Computed values

## cesium lanthanum cobalt iodide Cs2La10Co2I17 [C2/m]
r2SCAN+rVV10 results
mean Bader basin volume (Cs): 45.3 Å³
mean Bader basin volume (La): 25.0 Å³
mean Bader basin volume (Co): 29.4 Å³
mean Bader basin volume (I): 51.3 Å³

## NaBa4Sb3O12 [Im-3m]
r2SCAN meta-GGA results
mean Bader basin volume (Na): 7.1 Å³
mean Bader basin volume (Ba): 22.2 Å³
mean Bader basin volume (Sb): 9.0 Å³
mean Bader basin volume (O): 13.6 Å³

## La4RhAsTe2 [P2/m]
r2SCAN+rVV10 results
mean Bader basin volume (La): 23.7 Å³
mean Bader basin volume (Rh): 33.7 Å³
mean Bader basin volume (As): 35.2 Å³
mean Bader basin volume (Te): 42.5 Å³

## Hf-Pt-Al compound Hf3Pt2Al4 [C2/m]
r2SCAN meta-GGA results
mean Bader basin volume (Hf): 15.0 Å³
mean Bader basin volume (Pt): 30.5 Å³
mean Bader basin volume (Al): 12.3 Å³

## Ti2MoPd [Fm-3m]
r2SCAN meta-GGA results
mean Bader basin volume (Ti): 10.1 Å³
mean Bader basin volume (Mo): 20.5 Å³
mean Bader basin volume (Pd): 20.7 Å³

## scandium zirconium niobium nitride Sc2Zr3NbN6 [C2/m]
r2SCAN meta-GGA results
mean Bader basin volume (Sc): 8.7 Å³
mean Bader basin volume (Zr): 11.1 Å³
mean Bader basin volume (Nb): 12.4 Å³
mean Bader basin volume (N): 12.6 Å³

## Ga2BaGeS6 [C2/c]
r2SCAN+rVV10 results
mean Bader basin volume (Ba): 28.0 Å³
mean Bader basin volume (Ga): 12.8 Å³
mean Bader basin volume (Ge): 13.4 Å³
mean Bader basin volume (S): 31.3 Å³

## Zr-Nb-Rh compound Zr4NbRh3 [P4/mmm]
r2SCAN meta-GGA results
mean Bader basin volume (Zr): 14.5 Å³
mean Bader basin volume (Nb): 21.9 Å³
mean Bader basin volume (Rh): 22.1 Å³

## HfSe3O9 [Cc]
r2SCAN meta-GGA results
mean Bader basin volume (Hf): 10.1 Å³
mean Bader basin volume (Se): 13.1 Å³
mean Bader basin volume (O): 16.6 Å³

## lithium radium lanthanum sulfide LiRaLaS3 [Pnma]
r2SCAN+rVV10 results
mean Bader basin volume (Li): 3.5 Å³
mean Bader basin volume (Ra): 31.1 Å³
mean Bader basin volume (La): 21.2 Å³
mean Bader basin volume (S): 34.4 Å³

## titanium aluminum nitride Ti3AlN [C2/m]
r2SCAN meta-GGA results
mean Bader basin volume (Ti): 12.3 Å³
mean Bader basin volume (Al): 21.3 Å³
mean Bader basin volume (N): 11.5 Å³

## Ac3PN5 [I4/mcm]
r2SCAN meta-GGA results
mean Bader basin volume (Ac): 21.1 Å³
mean Bader basin volume (P): 3.7 Å³
mean Bader basin volume (N): 15.2 Å³

## silver nickel fluoride AgNi2F6 [P42/mnm]
r2SCAN+U results
mean Bader basin volume (Ag): 14.8 Å³
mean Bader basin volume (Ni): 8.9 Å³
mean Bader basin volume (F): 12.8 Å³

## olivine-type ErNaGeO4
r2SCAN meta-GGA results
mean Bader basin volume (Na): 8.3 Å³
mean Bader basin volume (Er): 13.2 Å³
mean Bader basin volume (Ge): 8.0 Å³
mean Bader basin volume (O): 16.3 Å³

## nickel ruthenium sulfide Ni8RuS8 [Fm-3m]
r2SCAN meta-GGA results
mean Bader basin volume (Ni): 10.9 Å³
mean Bader basin volume (Ru): 14.5 Å³
mean Bader basin volume (S): 18.0 Å³

## La3Fe2Ga3 [C2/m]
r2SCAN meta-GGA results
mean Bader basin volume (La): 24.4 Å³
mean Bader basin volume (Fe): 17.2 Å³
mean Bader basin volume (Ga): 25.5 Å³